Simulation summary

| formula | symmetry | system | theory | remark | calculated bandgap energy [eV] | measured |
|---|---|---|---|---|---|---|
| c-trizirconium tetranitride | - | +1% (001) biaxial strain | HSE06 | - | 1.48 | unstrained Zr3N4 (cubic Th3P4 type, I-43d): band gap 1.6 eV (direct; spectroscopy combined with theory, soft X-ray spectroscopy) |
| AuLaO2 | R-3m, No. 166 | +1.5% (0001) biaxial strain, out-of-plane dimension fixed | PBEsol | - | 2.37 | - |
| Ba2LaRuO6 | R-3 | +2% uniaxial strain along [11-20] | HISS | not the ground state | 3.18 | - |
| Na2AgBi | Cmcm | - | r2SCAN | - | 0.72 | - |
| MoAl | Cmcm | - | PBEsol+DMFT | - | 0.00 | - |
| PbSeTe3Zn3 | Pmm2, No. 25 | - | EV93 | - | 1.16 | - |
| Ba2Te2SeS | P1 | +2.4% biaxial strain in the (001) plane | HSE06 | - | 1.49 | - |
| CMgZr2 | R-3m, No. 166 | fixed MgTi2C cell | HSE06 | - | 0.00 | - |
| CdPRb | P-6m2, No. 187 | - | r2SCAN | - | 0.52 | - |
| AlCsTe2 | C2/c, No. 15 | - | HSE06 | - | 2.83 | - |
| AgF6GaSn | P312, No. 149 | -3% (11-20) biaxial strain | PBEsol | - | 2.47 | - |
| Cu2NiSiO4 | P2/m | +0.8% uniaxial strain along [001] | evGW0@r2SCAN | - | 2.79 | - |
| AsLi2PZn2 | Cm, No. 8 | - | r2SCANh | - | 1.88 | - |
| Pt2SSe5Ta | P3m1, No. 156 | +1.6% (0001) biaxial strain, out-of-plane dimension fixed | rVV10 | - | 0.00 | - |
| AlInN4Sc2 | P4mm, No. 99 | - | PBEsol | doubtful: the gap is so narrow that the bands may be crossed or inverted | 0.14 | - |
| NaMgSb | P4/nmm | - | HSE12 | - | 1.79 | - |